Crystal, Symmetry, System, Method, Remark, Result
V5RhSi2 (vanadium rhodium silicide), P-4m2, "substitutional Ru impurity at the Rh site, 1 out of 4", v2-sregTM, -, N(E) within ~0.4 eV of EF 0.649 states/eV per atom
Ca4AuZn, P4/mmm, "(110) surface, 10.3 Å film", MACE-MPA-0 (machine-learned potential), -, surface energy γ 0.51 J/m^2
Pb7S5Se2(100) slab, P-1, 8.2 Å slab, HSE06, -, ionization energy 5.08 eV
Sn3TaSSe7, Pm, "freestanding sheet, number of layers: 2", BEEF-vdW, -, cleavage energy Ecl 0.19 J/m^2
Sc3MnN (scandium manganese nitride), R-3c, -, r2SCAN, -, N(E) within ~0.4 eV of EF 0.702 states/eV per atom; spin polarisation of the electronic states near the Fermi level -30.70 %; max. atomic spin moment ms 4.216 Bohr magnetons
NiTaO4 (nickel tantalum oxide), I41md, "(100) slab, 9.8 Å slab", HSE06, -, ionization energy 8.42 eV
La2Zn3AlGe4 (lanthanum zinc aluminum germanide), C222, "substitutional Si impurity at the Ge site (site 1 of 3), 1 out of 12", PET-OMat-S (machine-learned potential), -, substitutional energy 0.17 eV
intermetallic Au3Sn4, C2/m, -, PBEsol, -, minimum interatomic distance 2.754 Å
IrRh2Zn, I4/mmm, -, PBEsol, -, atomic volume 13.6 Å^3/atom
Fr2RbScF6, Fm-3m, "Zr substituting for Sc, 1 in 4", PBEsol, -, theoretical largest energy gap near the Fermi level 6.053 eV; theoretical E_LUMO − E_HOMO 0.000 eV
intermetallic Mn2PtNi6, C2/m, -, PBEsol+DMFT, -, largest paramagnetic-state d-shell local moment at long times 3.418 Bohr magnetons; maximum instantaneous local moment of a d shell 3.606 Bohr magnetons
MnAl (manganese aluminum), Pm-3m, "substitutional As impurity at the Al site, 1 out of 16", PBEsol, -, substitutional energy 0.40 eV
Ni3Ge, Pmmn, "(001) surface, 8.6 Å film", LDA, -, N(E) within ~0.2 eV of EF 1.004 states/eV per atom
TiMo2VS8 (titanium molybdenum vanadium sulfide), P3m1, "substitutional Se impurity at the S site (site 2 of 8), 1 out of 24", rVV10, -, substitutional energy 0.61 eV
GaIn4B2As7, Imm2, "neutral B vacancy defect, 28-atom host supercell, chemical potentials taken from the elemental phases", r2SCAN, -, E_form 0.46 eV
AuAsTe(010) slab, Cm, 4.0 Å slab, HSE06, doubtful: it includes the strain energy of another functional's geometry, surface energy γ 0.23 J/m^2